## InTiAg2O4 (C2/m), using the Ag2CrInO4 cell parameters
PBEsol results
DOS within ~0.4 eV of E_F: 0.400 states/eV per atom
max. Γ phonon freq. (computed cell): 634.4 cm⁻¹
max. atomic spin moment m_s: 0.413 μ_B

## Ti4Ta3VMn2 (Amm2)
BLYP results
DOS within ~0.4 eV of E_F: 1.384 states/eV per atom

## Mo2SSe3 (P-3m1), on the lattice of Ti2SSe3
LDA results
DOS within ~0.4 eV of E_F: 0.704 states/eV per atom

## EuPdZnAl2 (Fmm2)
PBEsol+U results
DOS within ~0.4 eV of E_F: 0.565 states/eV per atom
spin polarization ratio near the Fermi energy: 6.69 %
max. atomic spin moment m_s: 6.708 μ_B